Simulation summary

MACE-MPA-0 (machine-learned potential) run on Mo₂CuCo₅ [Amm2, #38] finished: lowest optical phonon at the zone centre (negative if imaginary) = 120.3 cm⁻¹
SevenNet-0 (machine-learned potential) run on Zr₃Ru₃GeSi₂ [P6̄2m, #189] finished: lowest optical phonon at the zone centre (negative if imaginary) = 69.57 cm⁻¹